Calculated properties

TiPdGe in P-62m, +1.6% uniaxial strain along [0001] | HSE12s | theoretical VBM–CBM gap 0.0 eV
tetragonal Mn2Ga5 in P4/mbm, no. 127, +1.2% (110) biaxial strain | GGA-PBEsol (remark: doubtful) | energy relative to the unstrained structure 3.437 meV atom⁻¹
tetragonal TaS2 in P42/mnm, no. 136 | r²SCAN+D3(BJ) | formation energy per atom -1.1 eV per atom [experimental value: TaS2 (hexagonal): formation enthalpy = -354 kJ/mol, or -1.223 eV/atom (298 K)]
Ag8Al in I4/mmm | r²SCAN (remark: doubtful) | average DOS within approximately ±0.2 eV of the Fermi level 0.294 states/eV per atom
tetragonal HfZrPt2AlBi in I-4, no. 82 | GGA-PBEsol | electron effective mass m* 0.67 m0
monoclinic Pt2Ni3B2 in C2/m, no. 12, at 1.5 GPa | LDA (VWN) | theoretical VBM–CBM gap 0.0 eV
tetragonal LaAu2SbAs in P4/nmm, no. 129 | HSE12s | theoretical VBM–CBM gap 0.0 eV
TaCu2In in P4/mmm | r²SCAN | average DOS within approximately ±0.2 eV of the Fermi level 0.397 states/eV per atom | mean Fermi speed 7.460 10⁵ m/s